Calculated properties

| Formula | Space group | System | Functional | Remark | Result |
|---|---|---|---|---|---|
| La5NS4 | R-3m | (010) surface, 7.9 Å film | DFT-HSE06 | doubtful: it includes the strain energy of another functional's geometry | γ_surf 1.0 J/m² |
| Yb2CN2O2 | P-3m1 | C-site B, substitution level 1/4 | DFT-HSE06 | - | substitution energy 1.0 eV |
| Ti5NbC6 | C2/m | - | r²SCAN+SOC | doubtful: it includes the strain energy of another functional's geometry | formation enthalpy -1.0 eV/atom |
| Sr3BiO6 | R-3 | - | DFT-r2SCAN | - | lattice constant a 10.12 Å; unit cell dimension c 11.81 Å |
| SnAgFrCl4F2 | C2 | - | r²SCAN+SOC | - | computed band gap 2.6 eV |
| ordered Sn0.5Ge0.5Te (100) surface | Fdd2 | 19.4 Å thick | DFT (LDA) | - | ionisation energy 4.7 eV |
| Ga6AuCu5Mn6 | C2/m | dopants close together | HSEsol | - | D(E) averaged from about 0.4 eV below to about 0.4 eV above E_F 0.316 states/eV per atom; spin polarization around the Fermi energy -49.73 %; total magnetic moment per cell 45.83 μ_B; maximum spin magnetic moment on a single atom 4.085 μ_B |
| TcF2Cl2 | Cmmm | neutral Cl vacancy, 30-atom cell | DFT-HSE06 | - | D(E) averaged from about 0.4 eV below to about 0.4 eV above E_F 0.347 states/eV per atom |
| CdI2-type silicon(IV) sulfide | - | - | r²SCAN+D3(BJ) | - | lattice constant a 3.272 Å; unit cell dimension c 5.838 Å |
| ZnNb2Hf2 | I4/mmm | - | vdW-DF-C09 | - | D(E) averaged from about 0.2 eV below to about 0.2 eV above E_F 1.004 states/eV per atom |
| Rh6Ti9Ta | Cmmm | dopants close together | DFT-r2SCAN | - | D(E) averaged from about 0.4 eV below to about 0.4 eV above E_F 0.824 states/eV per atom |
| SrAgBi | P4/nmm | (001) surface, 15.0 Å film | HSE03 | - | computed band gap 0.0 eV |